DFT results

Calculations on Ca$_{2}$NiAgN (space group P4/mmm, tetragonal) with r²SCAN yield a wavelength of the reflectance dip of 480 nm and a reflectivity at the dip of 41 %.

With r²SCAN, we obtain for BaCu2 (space group P6/mmm) a wavelength of the reflectance dip of 530 nm and a reflectivity at the dip of 47 %.